At the PW6B95-D3(BJ)//ωB97X-D3(BJ) level, gaseous CoO(CH2CHCH2)(CO)2 (remark: the singlet is spin-contaminated, so the true gap may be twice this; a species has a lower, rearranged form) shows an ES − ET of 28.6 kJ/mol.

According to PW6B95-D3(BJ)//ωB97X-D3(BJ), gaseous Mo(HCOO)CpCl2 (remark: the singlet is spin-contaminated, so the true gap may be twice this) has an ES − ET of 23.1 kJ/mol.

According to ωB97M-V//ωB97X-D3(BJ), gaseous W(GeH3O)(OH)Cl2 (remark: strong spin-orbit coupling is left out) has an ES − ET of 19.6 kJ/mol.

According to PW6B95-D3(BJ)//ωB97X-D3(BJ), gaseous Mo(SiH3O)2(acac)2 (acac: acetylacetonate) (remark: the singlet is spin-contaminated, so the true gap may be twice this) has an ES − ET of 31.1 kJ/mol.